Computed values

PBEsol gives Co3InN in Pm-3m a magnetic moment of 0.52 μ_B/atom.
LDA predicts that cubic GeCo in Pm-3m, #221 has a magnetic moment of 0.31 μ_B/atom.
PBEsol predicts that a thin (10-10)-oriented layer of PdCrSb2 (≈7-Å-thick layer) has a magnetic moment of 0.77 μ_B/atom.
PBEsol predicts that GdY2Fe9 in R3m has a magnetic moment of 1.98 μ_B/atom.
PBEsol predicts that the (010) surface of ScMnNi2P2 in Pmc21 (20.6 Å film) has a magnetic moment of 0.52 μ_B/atom.
PBEsol gives monoclinic CrMo3FeCoB4 in Pm, #6 a magnetic moment of 0.21 μ_B/atom.
PBEsol predicts that trigonal CaMn2P2 in P-3m1, #164 has a magnetic moment of 0.67 μ_B/atom.
PBE predicts that tetragonal BaCuCoAs2 in I-4m2, #119 has a magnetic moment of 0.18 μ_B/atom.
LDA predicts that orthorhombic CrGaS2Br2 in Pmm2, #25 has a magnetic moment of 0.50 μ_B/atom.
PBEsol gives orthorhombic iron(III) niobate (FeNbO4) in Cmmm, #65 (remark: not the ground state) a magnetic moment of 0.81 μ_B/atom.
PBE gives the (110) surface of L10 NiFe in P4/mmm (5.2 Å film) a magnetic moment of 1.79 μ_B/atom.
LDA gives a thin (001)-oriented layer of cobalt(II) oxide (CoO) (around 12 angstroms thick, outermost cobalt swapped out for manganese) a magnetic moment of 1.61 μ_B/atom.
r²SCAN predicts that the (10-10) surface plane of NiAs-type chromium monotelluride (10.5 Å slab) has a magnetic moment of 1.99 μ_B/atom.
PBEsol predicts that the (100) surface plane of orthorhombic Fe2CoNi in Pmma, #51 (7.0 Å slab) has a magnetic moment of 1.92 μ_B/atom.
PBEsol predicts that the (110) surface plane of tetragonal RuNiCu3 in I4mm, #107 (7.1 Å slab) has a magnetic moment of 0.22 μ_B/atom.
PBE gives the (110) surface plane of tetragonal MnNiO2 in P4/mmm, #123 (6.5 Å slab) (remark: not the ground state; doubtful) a magnetic moment of 1.55 μ_B/atom.
PBEsol predicts that Mg4Ir10CoNiB4 in P4/m has a magnetic moment of 0.13 μ_B/atom.
PW91 predicts that a thin (001)-oriented layer of WMo2 (film thickness ~13 Å, {110}-oriented with respect to the parent cubic axes, Co in place of the outermost Mo) has a magnetic moment of 0.35 μ_B/atom.
rev-vdW-DF2 predicts that a two-dimensional crystal of monoclinic CoNiBr4 in P2/m, #10 (2 monolayers) has a magnetic moment of 0.81 μ_B/atom.
PBEsol gives Mn2CoAu in P4/mmm (remark: not the ground state) a magnetic moment of 2.22 μ_B/atom.
r²SCAN predicts that a thin (110)-oriented layer of iron monoaluminide (FeAl) (around 8 angstroms thick, outermost aluminum swapped out for titanium) (remark: doubtful) has a magnetic moment of 0.57 μ_B/atom.
optB88-vdW predicts that the (110) surface plane of full-Heusler CrCo2Si (5.9 Å slab) has a magnetic moment of 0.57 μ_B/atom.
LDA predicts that tetragonal CrMnTe2 in P4/mmm, #123 has a magnetic moment of 2.12 μ_B/atom.
PBE predicts that the (11-20) surface plane of hexagonal iron selenide in P63/mmc, #194 (5.7 Å slab) has a magnetic moment of 0.92 μ_B/atom.
r²SCAN gives the (100) surface plane of tetragonal lithium iron arsenide (LiFeAs) in P4/nmm, #129 (5.7 Å slab) a magnetic moment of 0.89 μ_B/atom.
PBEsol gives a thin (0001)-oriented layer of gadolinium oxide (Gd2O3) (≈12-Å-thick layer) a magnetic moment of 2.80 μ_B/atom.
PBE gives MnFePtCo in P4mm a magnetic moment of 2.23 μ_B/atom.
PBEsol predicts that the (010) surface plane of orthorhombic Fe3Co in Cmmm, #65 (8.1 Å slab) has a magnetic moment of 2.41 μ_B/atom.
WC gives tetragonal Ba2CoMnO5 in P4/mmm, #123 a magnetic moment of 0.66 μ_B/atom.
PBEsol predicts that the (110) surface plane of cubic NiCu in Pm-3m, #221 (7.9 Å slab) has a magnetic moment of 0.14 μ_B/atom.
rev-vdW-DF2 gives monoclinic CdMnCl4 in P2/m, #10 a magnetic moment of 0.83 μ_B/atom.
PBEsol predicts that trigonal CrPtTe4 in P-3m1, #164 has a magnetic moment of 0.46 μ_B/atom.